Simulation summary

With r2SCAN, we obtain for CoTeO<sub>4</sub> (P2<sub>1</sub>/c) a bulk modulus B<sub>0</sub> of 167 GPa.

Calculations on V3Si2O8 (Cmce) with r2SCAN yield a bulk modulus B<sub>0</sub> of 188 GPa.

Calculations on Ta<sub>5</sub>Ru<sub>6</sub>Rh (Immm) with r2SCAN yield a bulk modulus B<sub>0</sub> of 274 GPa.

Calculations on CuAuS (Cmme) with r2SCAN yield a bulk modulus B<sub>0</sub> of 73 GPa.

With r2SCAN, we obtain for Sr4Bi3 (I-43d) a bulk modulus B<sub>0</sub> of 31 GPa.

Calculations on BaSb<sub>2</sub>Se<sub>4</sub> (P2<sub>1</sub>/c) with r2SCAN+rVV10 yield a bulk modulus B<sub>0</sub> of 31 GPa.

Calculations on Ba<sub>7</sub>Au<sub>4</sub>P (Cm) with r2SCAN yield a bulk modulus B<sub>0</sub> of 23 GPa.

With r2SCAN+U, we obtain for VP<sub>2</sub>O<sub>7</sub> (P2<sub>1</sub>) a bulk modulus B<sub>0</sub> of 71 GPa.